Calculated properties

amorphous GeSe2, reaction Se-Se + HBr → Se-Br + H-Se of one molecule with one Se-Se bond, lowest found in a search over such bonds; rev-vdW-DF2 on r2SCAN+rVV10 geometries (remark: barely checked against measurements; a learned potential made the glass; probably about 0.2 eV too low, to judge by coupled cluster on molecules); saddle-point energy (isolated molecule + pristine glass taken as zero) 0.55 eV
perovskite (BaTiO3)_8 containing 1 Ti-site Sc and 1 O-site F, lowest arrangement found, stress-free, space group Cm, pseudocubic axes a ≤ b ≤ c, single domain at 0 K and fixed strain; PBEsol (remark: the same calculation in r2SCAN+rVV10 missed its lab check; the cell is polar, so this may be a frozen ferroelectric's response); smallest eigenvalue of the static dielectric tensor 28.0; intermediate principal value of the static permittivity tensor 53.7; largest principal static dielectric constant 65.7